The reaction OH* + H2O2 → OOH* + H2O (surface group's replacement) on hydroxylated (010) surface of β-Ga2O3 with terminal and bridging OH densities of 5.8 and 5.8 nm⁻², respectively (1.37 nm² supercell) was studied in RPBE//r2SCAN+rVV10 (remark: not checked against measurements; the path ends above the lowest product, and the step's own rise may be far lower), where its overall activation energy, largest rise from any state to a later one, with desorption included equals 0.80 eV.

the reaction H2* → 2 H* on Si-terminated IrSi(011) (axes b < a < c) precovered with 15.3 Si per nm² (supercell area of 1.57 nm²) was studied in harmonic transition-state theory on RPBE//rev-vdW-DF2 (remark: a stray imaginary mode, so a lower structure may lie near; the layer is metastable), where its log10(kf/s⁻¹) at 200 °C equals 3.0, its log10(kf/s⁻¹) at 300 °C equals 4.1 and its log10(kf/s⁻¹) at 400 °C equals 4.8.

The band of the twist of CH2 bonded to two C (mixed with the rock of CH3 bonded to C; one mode per cell) at the reacting site after the step O-H* + Ru(EtCp)(dmpd) → O-Ru(EtCp)* + Hdmpd (dmpd = 2,4-dimethylpentadienyl) on hydroxylated m-HfO2(-111) with 2.3 terminal and 2.3 bridging OH groups per nm² (1.3 nm² surface cell) was studied in rev-vdW-DF2 (remark: not checked against measurements; the product may have lower forms), where its IR intensity per cell with the field normal to the surface equals 1.0 km/mol.

Nb replacing Ge in rutile GeO2 was studied in HSE06 (remark: a further charge may be stable; this method missed its lab check), where its highest thermodynamically stable charge state equals 1 e and its lowest thermodynamically stable charge state equals 0.00 e.

Mg substituting for Si at the coincidence interface of Si-terminated CoSi2(111) with β-Si3N4(0001) (one solute atom per 0.49 nm², matched at 4:1 surface cells, rotated by 0°, Si3N4 strained by -1.2% and -1.2%) was studied in PBEsol (remark: not checked against measurements; an idealized interface, with no sites tried inside the Si3N4; depends on the coverage, as the cell is narrow), where its segregation energy at the most stable site, relative to a substitutional site in bulk CoSi2 (negative = favorable segregation) equals -0.43 eV.

An O atom (in C5H14OSbSeSi; bonded to C and Sb; accepting an H bond from O) of the adsorbed product of the step O-Sb(OEt)2* + Se(SiMe3)2 → O-Sb(OEt)(Se(SiMe3))* + SiMe3(OEt) (earlier: Sb(OEt)3 binds at O-H and loses OEt as EtOH) on α-cristobalite SiO2(101) with 4.9 single silanols per nm² (coverage 0.61 per nm²) was studied in r2SCAN ΔSCF on r2SCAN+rVV10 geometries (remark: its lab check passed, but had no case like this; the product may have lower forms), where its initial-state term of ΔEB(O 1s) relative to the substrate line equals 0.02 eV.

Within PBEsol, a triangular 15-atom Cu island on the (111) surface of Cu (Fm-3m) (unreconstructed, one layer high on the crystal's own sites, 6×6 cell, bounded by B steps (triangular microfacets)) is found to have an energy gain upon relaxation of 0.35 eV, an average bond length in the island of 2.473 angstrom and an average elevation Δz above the pristine terrace of 1.96 angstrom.

Within HISS, Ge replacing Si neighboring Ge replacing Si in β-Si3N4 (μ_tot(q = -1) = 1 μB, μ_tot(q = -2) = 0 μB, q = -2 in a metastable atomic configuration) (remark: one charge is never the lowest (negative U); such values missed their lab check) is found to have an emission linewidth at 0 K for hole capture by the -2 charge state of 0.68 eV.

the fifth intermediate in the aqueous cleavage of the Si-N bond of Si(NH2)2(OH)-NH2 (a cluster model of silicon nitride) by F⁻ (3 further explicit waters, etchant at 1 mol/L, associative path; at this point: adduct) was studied in ωB97M-V/SMD//B3LYP-D4, where its WBI(Si–N_leaving) equals 0.31, its IAO charge on the central Si atom equals 1.78 e, its IAO partial charge of the leaving nitrogen atom equals -0.78 e and its Si-F Wiberg bond order (new bond) equals 0.47.

Within HSE06 on r2SCAN geometries, Ge_i in amorphous Zr2Al2O7 (EF = E_CBM − Eg/2) (remark: not checked against measurements; a learned potential made the glass) is found to have a lowest-energy charge state of 4 e.

dissociative loss of acac from Al(acac)I2* to AlI2* and acac* on the Al-terminated Ni2Al3(10-11) face (acac: acetylacetonate) was studied in rev-vdW-DF2 (remark: this method puts whole depositions too far uphill), where its ΔE of reaction with adsorbates at infinite separation equals 0.09 eV.

(CH3)2NNH2 adsorbed on the Mo(110) surface precovered with 10.7 × 10^14 CO/cm² (supercell area of 1.12 nm²) was studied in RPBE//rev-vdW-DF2 (remark: the same calculation in rev-vdW-DF2 missed its lab check on clean surfaces), where its E_ads (negative if bound) equals 1.63 eV and its E_ads − E_ads(clean surface), positive if weaker equals 2.24 eV.

Within PBEsol (partly with r2SCAN force constants) + T-matrix, Mn replacing Ge in zincblende Ge0.5Si0.5 (F-43m) (neutral defect with 3 unpaired electrons, host modeled as ordered) (remark: not checked against measurements; leaves out scattering by the defect's spin or reorientation; rough, as its electronic state depends on the k-points; the real, disordered material conducts heat much less well) is found to have a f_res,min from the phonon scattering phase shifts, sharp or broad resonance of 1.3 THz.

Within PBEsol, perovskite SrZrO3 with 1 La for Sr and 1 Li for Sr in 8 formula units (lowest arrangement found, stress-free, space group Pm, pseudocubic axes a ≤ b ≤ c, single domain at 0 K and fixed strain) (remark: not checked against measurements; the cell is polar, so this may be a frozen ferroelectric's response) is found to have a secant permittivity along a between ±1 MV/cm of 42.0, a polarization change ΔP along a under 1 MV/cm applied in the dielectrically stiffer sense of 3.53 μC cm⁻², a volumetric energy density on charging to 1 MV cm⁻¹ in the dielectrically stiffer sense along a of 1.75 J/cm³, a P_ind at 1 MV/cm along the more polarizable of +a and −a of 3.72 μC cm⁻² and an energy storage density at 1 MV/cm along the a axis, in the softer sense of 1.87 J/cm³.

one F atom + pristine monolayer graphene (free-standing) (at the top of the permeation barrier) was studied in r2SCAN+rVV10 (remark: bonds of the sheet break open), where its net magnetic moment equals 1 μB.

Within PBEsol, a 3-atom Re cluster on bare Ge(100), with buckled dimers (p(2×2)) (lowest form found, including any reaction with the surface) (remark: the same calculation in r2SCAN+rVV10 missed its lab check; may include a change of the surface itself; an atom lies within the surface; the lowest form lies wholly beneath the top layer; it reacts with the surface, and a lower structure may well be missing) is found to have an excess energy per atom relative to the bulk metal of 1.17 eV and a per-atom atomisation energy of the adsorbed cluster into gas-phase atoms, leaving the clean slab of 7.62 eV.

Within rev-vdW-DF2, HCl* on CsCl-structured RuSi(110), Ru/Si-terminated, precovered with 7.2 Cl nm⁻² (supercell area of 0.97 nm²) (remark: this method missed its lab check on clean surfaces; an adsorbed state may be short-lived) is found to have an E_ads (negative if bound) of -0.39 eV.

An O atom (neighbours Ga at 1.85 Å (which has 4 O), Zn at 1.96 Å (4 O), In at 2.17 Å (6 O), In at 2.43 Å (4 O); 3.01 Å from the defect) at an O vacancy with one H 2.5 Å away (charge -1; as H on metal; the missing O was bonded to 3 In and 1 Ga; the metals nearest to the vacant site are Ga at 1.6 Å, In at 2.1 Å, In at 2.2 Å, In at 2.4 Å and In at 3.6 Å) in amorphous In-Ga-Zn oxide (In:Ga:Zn = 10:1:1) was studied in LAK on r2SCAN geometries (remark: such values missed their lab check; a learned potential made the glass; the structure isn't a minimum in HSE06; metals trap two of the electrons, and in HSE06 such forms are almost never as stable as charge +1), where its electric quadrupole coupling constant C_Q of the O-17 nucleus equals 1.90 MHz and its ηQ equals 0.32.

Al(C2H5)Br on aluminum-terminated D0₂₃-structured ZrAl3(110) was studied in rev-vdW-DF2, where its C–C bond length in the adsorbate equals 1.54 angstrom.

Within r2SCAN+rVV10, the band of the symmetric N-C stretch of CH3 bonded to N (one mode per cell) at the reacting site before the step NMe2* → NMe* + CH3* (earlier: NMe2 is adsorbed alone) on clean Ru(0001) surface (1.0 nm² surface cell) (remark: not checked against measurements) is found to have an IR intensity per cell with the field normal to the surface of 5.9 km/mol.

Within PBEsol at r2SCAN's lattice, F on N's site in wurtzite GaN (P63mc) (charge 0, C1 symmetry) is found to have an average distance between the defect F atom and 2 neighboring Ga atoms of 1.958 angstrom.

A knocked-on sulfur atom in molybdenum sulfide (MoS2) (polytype 2H, knock-on atom with 3 bonds to Mo, 150-atom box at 0 K, r2SCAN+rVV10 cell parameters, knock-on direction roughly 3° from [000-1] and 128° away from heading toward a bonded neighbor, Mo atom 4.7 Å ahead lying 0.2 Å off the launch axis, initial kinetic energy 8.29 eV, one simulation) was studied in r2SCAN molecular dynamics, where its residual S vacancy count equals 1.

Within rev-vdW-DF2, Ir_3 on clean monoclinic ZrO2(-111) (non-reacted adsorption configuration) (remark: the same calculation in r2SCAN+rVV10 missed its lab check; rests on an intact structure that is metastable against reacting with the surface) is found to have a flat-lying to heaped or upright conversion energy of -0.78 eV.

N on O's site next to Y on Zr's site in HfZrO4 (Pc) (polar orthorhombic phase, Hf and Zr in alternate (001) planes, charge +1, spin 1/2, on the O site with 2 Hf and 1 Zr at a mean 2.11 Å, about C1 symmetry, nucleus: Zr with 7 O at 1.99 to 2.26 Å, 2.99 Å from the atom with the most spin) was studied in r2SCAN on HSE06 geometries (remark: the isotropic part is numerically unsure by about 3 MHz; the isotropic part lacks core polarization; in a test radical the isotropic part was over 25% off the all-electron value), where its isotropic ⁹¹Zr HFCC equals -5.50 MHz.